Simulation summary

Na$_{2}$IrTeO$_{6}$ (space group R3, #146) was studied in DFT (r2SCAN), where its computed least direct gap equals 0.47 eV. Within hybrid DFT (HSE06), ZnCoO$_{2}$ (space group P3m1, #156) is found to have a computed least direct gap of 2.26 eV. Within r2SCAN+rVV10, K$_{4}$CrSe$_{2}$Cl$_{3}$ (space group R-3m, #166) is found to have a computed least direct gap of 1.44 eV. Within HSEsol, KCu$_{2}$P (space group P4/nmm, #129) is found to have a computed least direct gap of 0.91 eV, a density of 3.75 g/cm³ and an energy above competing phases of -13 meV/atom. Ge$_{2}$SiO$_{6}$ (space group C2/m, #12) was studied in hybrid DFT (HSE06), where its computed least direct gap equals 4.61 eV. RbClO$_{4}$ (space group P4$_{2}$/nmc, #137) was studied in hybrid DFT (HSE06), where its computed least direct gap equals 7.63 eV. HgSe (space group P42/m) was studied in hybrid DFT (HSE06), where its computed least direct gap equals 0.30 eV. When HgSe (F-43m) is measured, the band gap is 0.0 eV (zero-gap material). LiCdP (space group R-3m) was studied in DFT (r2SCAN), where its computed least direct gap equals 1.08 eV. Experimentally, LiCdP (half-Heusler, F-43m) has a band gap of 1.3 eV.